Within r²SCAN, AuCu<sub>2</sub>Pd in Pmmn is found to have a DOS at the Fermi level of 0.27 per eV per atom. Ta3Mo2Cr in Cmmm was studied in r²SCAN, where its DOS at the Fermi level equals 0.70 per eV per atom. Chevrel-phase Mo6SmSe8 was studied in r²SCAN, where its DOS at the Fermi level equals 0.53 per eV per atom. Within r²SCAN, GaIrV in Cmcm is found to have a DOS at the Fermi level of 0.50 per eV per atom. PbAu<sub>2</sub>Ca<sub>2</sub> in P4/mbm was studied in r²SCAN, where its DOS at the Fermi level equals 0.37 per eV per atom. Sc7Zr2 in P-31m was studied in r²SCAN, where its DOS at the Fermi level equals 1.16 per eV per atom. Within r²SCAN, La2YGa2 in P4/mbm is found to have a DOS at the Fermi level of 1.02 per eV per atom. GaIn<sub>2</sub>MgSr in I-4m2 was studied in r²SCAN, where its DOS at the Fermi level equals 0.24 per eV per atom. Within r²SCAN, Sn<sub>2</sub>Al<sub>2</sub>Ba in P4/nmm is found to have a DOS at the Fermi level of 0.34 per eV per atom. Within r²SCAN, Sn<sub>3</sub>Rh<sub>4</sub>Sr<sub>2</sub>Sb in P-4m2 is found to have a DOS at the Fermi level of 0.51 per eV per atom. Within r²SCAN, YNi2Sn in Fm-3m is found to have a DOS at the Fermi level of 0.70 per eV per atom. Within r²SCAN, SnIn<sub>2</sub>Pd<sub>3</sub>Sc<sub>3</sub> in Amm2 is found to have a DOS at the Fermi level of 0.45 per eV per atom. Within r²SCAN, GaY<sub>4</sub>S<sub>2</sub> in Cmcm is found to have a DOS at the Fermi level of 0.59 per eV per atom. Within r²SCAN, GaNbRh<sub>2</sub> in I4/mmm is found to have a DOS at the Fermi level of 0.35 per eV per atom. Within r²SCAN, La2MgRh3Sb4 in P-4m2 is found to have a DOS at the Fermi level of 0.38 per eV per atom. Y<sub>3</sub>CaS<sub>4</sub> in I4/mmm was studied in r²SCAN, where its DOS at the Fermi level equals 0.35 per eV per atom.